Calculated properties

tetragonal KZnAs (P4/nmm)
functional: HSE06
E_form: -0.53 eV/atom

trigonal BeCd2SSe2 (P3m1)
functional: LAK
remark: doubtful: it includes the strain energy of another functional's geometry
E_form: -0.44 eV/atom

InBPSb (R3m)
functional: r²SCAN
E_form: 0.18 eV/atom

HfIr2Si2 (I4/mmm)
functional: optB88-vdW
E_form: -0.76 eV/atom

trigonal ZrTa2Rh9 (P-3m1)
functional: r2SCAN+rVV10
E_form: -0.69 eV/atom

monoclinic CaOF (C2/m)
functional: r²SCAN
E_form: -3.23 eV/atom

tetragonal Mo2RuNi (P4/mmm)
functional: RPA@r2SCAN
E_form: 0.01 eV/atom

tetragonal IrPO4 (I4_1md)
functional: r²SCAN
E_form: -1.28 eV/atom